First-principles data

Within r2SCAN with HSE06 band edges, an aluminum antisite on the nitrogen site (Al_N) in B1 AlN (remark: further charges may be stable) is found to have an E_ZPL (electron capture, initial charge +2) of 3.08 eV, a lattice relaxation energy for electron capture by the +2 charge state of 0.95 eV, an average phonon energy for electron capture in charge state +2 of 76 meV, a lower-bound Huang-Rhys factor for capture of an electron by the defect with charge +2 of 12.5, a classical nonradiative multiphonon (NMP) barrier for electron capture in charge state +2 of 1.20 eV and an Eem (radiative e⁻ capture, initial charge +2) of 2.13 eV. A niobium atom occupying a hafnium lattice site (Nb_Hf) in ordered Hf₀.₇₅Zr₀.₂₅O₂ (P1) (Wyckoff site 1a, x = 0, y = 0.5, z = 0.44) was studied in r2SCAN with HSE06 band edges, where its ZPL (h⁺ capture at q = 0) equals 3.96 eV and its classical nonradiative hole-trapping barrier (defect charge 0 before capture) equals 2.65 eV. Within r2SCAN with HSE06 band edges, a carbon atom occupying a zirconium lattice site (C_Zr) in monoclinic ZrO₂ (remark: further charges may be stable) is found to have a ZPL (h⁺ capture at q = -2) of 4.10 eV, a relaxation energy for hole capture in charge state -2 of 2.70 eV, a mean phonon energy ħω for hole capture at q = -2 of 50 meV, a HR factor S, lower limit (h⁺ capture, charge state -2) of 53.5, a classical nonradiative hole-trapping barrier (defect charge -2 before capture) of 0.18 eV and a vertical emission energy for radiative hole capture by the -2 state of 1.40 eV. Within HSE06 hybrid DFT, Bi on Ga's site in zinc-blende GaAs (F-43m) (remark: further charges may be stable) is found to have a ZPL (h⁺ capture at q = 0) of 0.80 eV, a relaxation energy for hole capture in charge state 0 of 0.17 eV, a mean phonon energy ħω for hole capture at q = 0 of 24 meV, a vertical emission energy for radiative hole capture by the 0 state of 0.63 eV and an emission FWHM at 300 K for hole capture in charge state 0 of 0.23 eV. A vanadium self-interstitial in Sr₂VN₃ (C2/c) was studied in r2SCAN with HSE06 band edges, where its E_ZPL (electron capture, initial charge +5) equals 1.40 eV, its lattice relaxation energy for electron capture by the +5 charge state equals 0.29 eV, its average phonon energy for electron capture in charge state +5 equals 80 meV, its Eem (radiative e⁻ capture, initial charge +5) equals 1.10 eV and its FWHM at 300 K of the luminescence from electron capture by a centre of charge +5 equals 0.38 eV. An antimony atom occupying a tin lattice site (Sb_Sn) in ZnSnF₆ (R3̄) was studied in r2SCAN with HSE06 band edges (remark: further charges may be stable), where its ZPL (h⁺ capture at q = -1) equals 5.04 eV. Within r2SCAN with HSE06 band edges, a nitrogen self-interstitial (Nᵢ) in InGa₂N₃ (Cmc2₁) (remark: further charges may be stable) is found to have an E_ZPL (electron capture, initial charge +2) of 1.68 eV, a lattice relaxation energy for electron capture by the +2 charge state of 0.69 eV, an average phonon energy for electron capture in charge state +2 of 117 meV, a classical nonradiative multiphonon (NMP) barrier for electron capture in charge state +2 of 0.35 eV, an Eem (radiative e⁻ capture, initial charge +2) of 0.99 eV and a FWHM at 300 K of the luminescence from electron capture by a centre of charge +2 of 0.67 eV. Within r2SCAN with HSE06 band edges, a vanadium atom occupying an aluminum lattice site in theta-Al₂O₃ (C2/m) (atomic position 4i: 0.34, 0, 0.18) (remark: further charges may be stable) is found to have an E_ZPL (electron capture, initial charge +1) of 3.99 eV, a lattice relaxation energy for electron capture by the +1 charge state of 1.09 eV, an average phonon energy for electron capture in charge state +1 of 96 meV, an Eem (radiative e⁻ capture, initial charge +1) of 2.89 eV and a FWHM at 300 K of the luminescence from electron capture by a centre of charge +1 of 0.78 eV.